Calculated properties

Calculations on ordered Ge0.5Si4.5C [Pmm2] with PBEsol yield an average DOS within approximately ±0.4 eV of the Fermi level of 0.075 states/eV per atom.
Calculations on SnGe14C [P3m1] with PBEsol yield an average DOS within approximately ±0.4 eV of the Fermi level of 0.117 states/eV per atom.
Calculations on D022 NbAl3 with LDA yield an average DOS within approximately ±0.4 eV of the Fermi level of 0.181 states/eV per atom.
Calculations on C on the N site (C_{N}) in Ca2PtAuN [P4/mmm] (1 in 8) with HSE06 yield an average DOS within approximately ±0.4 eV of the Fermi level of 0.344 states/eV per atom.
Calculations on Ba2CuGa7 [C222] with r²SCAN+SOC yield an average DOS within approximately ±0.4 eV of the Fermi level of 0.337 states/eV per atom.
Calculations on Nb3Si2 [P4/mbm] with TASK (remark: doubtful: the average over energy may be far from the value at the Fermi level itself, and can even change the other way) yield an average DOS within approximately ±0.4 eV of the Fermi level of 0.505 states/eV per atom.
Calculations on Br on the C site (Br_{C}) in 211 MAX phase Nb2AlC (1 in 8) with HSE06 yield an average DOS within approximately ±0.4 eV of the Fermi level of 0.296 states/eV per atom.
Calculations on WAl5 [P6322] with vdW-DF-C09 yield an average DOS within approximately ±0.4 eV of the Fermi level of 0.186 states/eV per atom.
With LDA, we obtain for a neutral vacancy on the Ca sublattice (V_{Ca}) in CaCuO2 [Cmmm] (32-atom cell) an average DOS within approximately ±0.4 eV of the Fermi level of 0.630 states/eV per atom.
Calculations on TiV2NbO8 [Pm] with AM05 yield an average DOS within approximately ±0.4 eV of the Fermi level of 0.404 states/eV per atom, a spin polarisation of the electronic states near the Fermi level of 75.12 % and a max. atomic spin moment m_s of 0.895 μ_B.
Calculations on Ta4NbVN6 [P-6] with r²SCAN+SOC yield an average DOS within approximately ±0.4 eV of the Fermi level of 0.158 states/eV per atom.
Calculations on Cr3Si-type Nb3Al with WC yield an average DOS within approximately ±0.4 eV of the Fermi level of 1.272 states/eV per atom.
With PBEsol, we obtain for SrRuP2O8 [C2/m] an average DOS within approximately ±0.4 eV of the Fermi level of 0.237 states/eV per atom, a spin polarisation of the electronic states near the Fermi level of -70.94 %, a Voigt–Reuss–Hill shear modulus of 44.26 GPa, an E_Hill of 110.9 GPa, a max. atomic spin moment m_s of 1.149 μ_B and a Hill-averaged Poisson ratio of 0.252.
With HSE06, we obtain for Ta on the Ca site (Ta_{Ca}) in Ca2Pd3Ga [R-3m] (25% Ta) an average DOS within approximately ±0.4 eV of the Fermi level of 0.477 states/eV per atom.
With LDA, we obtain for a neutral vacancy on the Sc sublattice (V_{Sc}) in ScAgZn2 [Fm-3m] (32-atom cell) an average DOS within approximately ±0.4 eV of the Fermi level of 0.459 states/eV per atom.
With v2-sregTM, we obtain for CrB-type TaB an average DOS within approximately ±0.4 eV of the Fermi level of 0.209 states/eV per atom.